Simulation summary

Within MGGAC, YURh4B4C2 [Cmmm] is found to have a DOS near EF (about ±0.4 eV) of 0.318 states/eV per atom, a spin polarization near the Fermi level of 26.75 % and a maximum local spin moment of 2.318 μ_B.
A neutral Ga vacancy in BaPd3Ga2 [P6/mmm] (36-atom cell) was studied in rev-vdW-DF2, where its DOS near EF (about ±0.4 eV) equals 0.337 states/eV per atom.
Ca₂MgPt₄Si₃ [P4̄m2, tetragonal] was studied in HSE03, where its DOS near EF (about ±0.4 eV) equals 0.430 states/eV per atom.
Ge_Si (next to 2 C) in Si₄C [I4₁/amd, tetragonal] (1 out of 40) was studied in DFT (LDA), where its DOS near EF (about ±0.4 eV) equals 0.113 states/eV per atom.
Within DFT (LDA), Pt_Pd in PdAu₇ [Fm3̄m, cubic] (1 out of 4) is found to have a DOS near EF (about ±0.4 eV) of 0.291 states/eV per atom.
Within optB86b-vdW, Sn substituting for Co (site 1 of 2) in Co2Si [Pnma] (1 in 16) is found to have a DOS near EF (about ±0.4 eV) of 0.858 states/eV per atom, a spin polarization near the Fermi level of -5.23 %, a net spin magnetization integrated over the cell of 2.358 μ_B and a maximum local spin moment of 0.263 μ_B.
W_Ti (site 3 of 3) in Zr₂Ti₅N₇ [I4/mmm, tetragonal] (W doping level: 20%) was studied in hybrid DFT (HSE06), where its DOS near EF (about ±0.4 eV) equals 0.359 states/eV per atom.
La2Rh2Pd4B [P4/mmm] was studied in r²SCAN+SOC, where its DOS near EF (about ±0.4 eV) equals 0.190 states/eV per atom.
A neutral Si vacancy (site 3 of 3) in Si3CGe2 [Cm] (36-atom cell) was studied in HSE03, where its DOS near EF (about ±0.4 eV) equals 0.144 states/eV per atom.
Vac_Pt⁰ in Pt₆ZnSb [Fm3̄m, cubic] (32-atom supercell) was studied in r²SCAN+rVV10, where its DOS near EF (about ±0.4 eV) equals 0.501 states/eV per atom.
Vac_La⁰ in LaPd₂O₄ [I4₁/a, tetragonal] (28-atom supercell) was studied in TM, where its DOS near EF (about ±0.4 eV) equals 0.734 states/eV per atom.
Within DFT-PBEsol, Pd_Pt (site 2 of 2) in La₃IrPt₂ [C2/m, monoclinic] (1 out of 12) is found to have a DOS near EF (about ±0.4 eV) of 0.592 states/eV per atom.
Vac_Rh⁰ (12-fold site) in Rh₃PtGa₂ [P2/m, monoclinic] (24-atom supercell) was studied in DFT (r2SCAN), where its DOS near EF (about ±0.4 eV) equals 0.689 states/eV per atom.
Cl_B in alpha-MoB₂ [P6/mmm, hexagonal] (1 out of 16) was studied in WC, where its DOS near EF (about ±0.4 eV) equals 0.406 states/eV per atom.
Within DFT (LDA), Vac_Ge⁰ (site 1 of 3) in ZrCr₆Ge₆ [P6/mmm, hexagonal] (39-atom supercell) is found to have a DOS near EF (about ±0.4 eV) of 0.854 states/eV per atom.
Vac_Co⁰ (site 2 of 2) in Sc₅Co₂Au [Fmmm, orthorhombic] (32-atom supercell) was studied in hybrid DFT (HSE06), where its DOS near EF (about ±0.4 eV) equals 0.689 states/eV per atom.